r2SCAN predicts that MgFe2O6 in P-31m has a bulk modulus B_0 of 145 GPa.